When a C atom (bonded to 3 C) of intact adsorbed Ru(EtCp)2 on bare β-Si3N4(0001) (coverage 0.67 per nm²) is calculated with HSE06 ΔSCF on r²SCAN+rVV10 geometries (remark: not checked against measurements; the surface is metastable, as it has a lower form; partly dissociated, with a bond stretched by over 18%; less sure, as electrons probably drifted into a level that the hole pulls down), the core-level C 1s binding-energy shift (relative to C bonded to 3 C and Ru in gaseous Ru(EtCp)2) is 0.32 eV.
When a C atom (in a molecule with no bond to the surface; bonded to 3 H and Si; one of 3 alike) of intact adsorbed SiMe3(OMe) on OH-terminated α-cristobalite SiO2(101) bearing 4.9 single Si–OH groups per square nanometer (adsorbate coverage of 0.61 per nm²) is calculated with PBEsol ΔSCF on r²SCAN+rVV10 geometries (remark: not checked against measurements), the shift of the C 1s binding energy relative to C bonded to 3 H and Si in gaseous SiMe3(OMe) is -0.08 eV.
When a C atom (in C4H13N2Si; bonded to 3 H and N; 4.1 Å above the adsorbate-free surface's top heavy atom; one of 3 alike) of the adsorbed product of the step O-H* + SiH(NMe2)3 → O-SiH(NMe2)2* + HNMe2 on hydroxylated (001) face of anatase-phase TiO2 bearing 4.7 terminal OH groups per square nanometer (adsorbate coverage of 0.78 per nm²) is calculated with HSE06 ΔSCF on r²SCAN+rVV10 geometries (remark: not checked against measurements; the real surface's full reconstruction is left out; the product may have lower forms), the shift in carbon 1s binding energy from that of carbon bonded to 3 H and N in tris(dimethylamino)silane vapour is 0.32 eV.
We ran PBEsol ΔSCF on r²SCAN+rVV10 geometries on a C atom (in C5H5Zr; bonded to H, 2 C and Zr; one of 5 alike) of the adsorbed product of the step O-H* + (O)2Zr(C5H5)(NMe2)* → (O)3Zr(C5H5)* + HNMe2 (earlier: ZrCp(NMe2)3 binds at O-H and loses NMe2 as HNMe2, then the grafted group loses NMe2 as HNMe2 to another O-H) on hydroxylated monoclinic ZrO2(-111), with 4.5 bridging OH per nm² (coverage 0.75 per nm²) (remark: not checked against measurements; the product may have lower forms) and found that its carbon 1s core-level binding-energy shift relative to carbon bonded to H, 2 carbon and Zr in gaseous cyclopentadienyltris(dimethylamino)zirconium is -0.31 eV.
When a C atom (bonded to 2 H and 2 C; one of 2 alike) of intact adsorbed BuNH2 on Mo(110), with half a layer of O in threefold hollows (2×1) (coverage 0.89 per nm²) is calculated with RPBE ΔSCF on r²SCAN+rVV10 geometries (remark: not checked against measurements; the hole is probably overscreened in this small cell), the core-level C 1s binding-energy shift (relative to C bonded to 2 H and 2 C in gaseous BuNH2, a mean over 2 such atoms, after adding the adsorbate-free surface's work function) is -0.32 eV.
We ran r²SCAN ΔSCF on r²SCAN+rVV10 geometries on a C atom (in C5H5; bonded to H and 2 C; C-C 1.42 Å) of the adsorbed product of the step MgCp2 → Mg(C5H5)* + C5H5* on bare Si(100), with buckled dimers (p(2×2)) (coverage 0.85 per nm²) (remark: not checked against measurements; the product may have lower forms; less sure, as electrons probably drifted into a level that the hole pulls down) and found that its C 1s BE shift from Cp2Mg vapor (reference atom: C bonded to H, 2 C and Mg) is -0.61 eV and its final-state component of the C 1s core-level shift (CLS) vs. C bonded to H, 2 C and Mg in gas-phase magnesocene is -3.13 eV.
We ran HSE06 ΔSCF on r²SCAN+rVV10 geometries on a C atom (bonded to O and 2 C, and to O of the surface) of intact adsorbed hexafluoroacetylacetone (enol) on (001) facet of monoclinic-phase HfO2, fluorinated to 7.6 bridging F per nm² (adsorbate coverage of 0.95 per nm²) (remark: not checked against measurements; one of several forms of this termination; the surface is metastable, as it has a lower form; at best metastable, as a reacted form is lower) and found that its C 1s binding energy shift relative to C bonded to O and 2 C in gas-phase Hhfac (heavy-atom neighbors at 1.31, 1.36 and 1.52 Å) is 0.47 eV.
We ran RPBE ΔSCF on r²SCAN+rVV10 geometries on a C atom (bonded to O and Co, and to Cu of the surface; one of 4 alike) of intact adsorbed dicobalt hexacarbonyl tert-butylacetylene on bare Cu(111) (coverage 0.67 per nm²) (remark: not checked against measurements; partly dissociated, with a bond stretched by over 18%) and found that its core-level C 1s binding-energy shift (relative to C bonded to O and Co in gaseous CCTBA, a mean over 6 such atoms, after adding the adsorbate-free surface's work function) is -2.48 eV.
We ran RPBE ΔSCF on r²SCAN+rVV10 geometries on a C atom (bonded to 3 H and Pt; C-Pt 2.14 Å) of intact adsorbed Pt(MeCp)Me3 on O-precovered Ru(0001) (0.25 ML, hcp sites, 2×2) (adsorbate coverage of 0.99 per nm²) (remark: not checked against measurements; partly dissociated, with a bond stretched by over 18%) and found that its C 1s XPS chemical shift vs. C bonded to 3 H and Pt in gas-phase (MeCp)PtMe3 (adsorbate-free surface work function added) is -0.87 eV.
When a C atom (bonded to O and 3 C) of intact adsorbed tBuOH on Ir(111), with a quarter layer of O in fcc hollows (2×2) (coverage 0.98 per nm²) is calculated with r²SCAN ΔSCF on r²SCAN+rVV10 geometries (remark: not checked against measurements), the core-level C 1s binding-energy shift (relative to C bonded to O and 3 C in gaseous tBuOH, after adding the adsorbate-free surface's work function) is -0.23 eV, the initial-state part of the C 1s shift (relative to C bonded to O and 3 C in gaseous tBuOH, after adding the adsorbate-free surface's work function) is 1.66 eV and the final-state (screening) part of the C 1s shift (relative to C bonded to O and 3 C in gaseous tBuOH, after adding the adsorbate-free surface's work function) is -1.89 eV.
We ran HSE06 ΔSCF on a C atom (bonded to 1 H at 1.10 Å and 3 Si at 1.90 to 2.15 Å; 2.2 Å from the defect's centre; 0.9 Å into the amorphous SiO2 from the interface at the Si face (0001) of 4H-SiC) at an O vacancy (charge +1; spin moment 1 μB; 2.0 Å into the amorphous SiO2 from the interface at the Si face (0001) of 4H-SiC) in a stack of nitrogen-containing SiO2 on the ±(0001) surfaces of 4H-SiC (remark: atoms' shifts narrowly missed their lab check; one small model of the interface; the mean of any spin-split line; atoms move off their sites; the carrier is trapped on other atoms nearby) and found that its C 1s chemical shift relative to the same atom in the absence of the defect is 0.38 eV.
We ran HSE06 ΔSCF on r²SCAN+rVV10 geometries on a C atom (in C9H17N2Zr; bonded to 3 H and N; 0.9 Å above the adsorbate-free surface's top heavy atom) of the adsorbed product of the step O-H* + ZrCp(NMe2)3 → O-Zr(C5H5)(NMe2)2* + HNMe2 on hydroxylated cubic bixbyite In2O3(111) (3.4 bridging OH/nm²) (adsorbate coverage of 0.56 per nm²) (remark: not checked against measurements; the product may have lower forms) and found that its C 1s binding energy shift with respect to C bound to 3 H and one N in gas-phase CpZr(NMe2)3 is -0.42 eV.
When a C atom (in C2H5S; bonded to 2 H, C and S) of reacted EtSH (split into C2H5S (on Al) and H (on O)) on hydroxylated (1-102)-oriented α-Al2O3 slab with 4.1 singly coordinated and 4.1 bridging OH groups per nm² (adsorbate coverage of 0.82 per nm²) is calculated with HSE06 ΔSCF on r²SCAN+rVV10 geometries (remark: not checked against measurements; other products may be lower), the ΔBE(C 1s) relative to C bonded to 2 H, C and S in gaseous C2H5SH is -1.53 eV.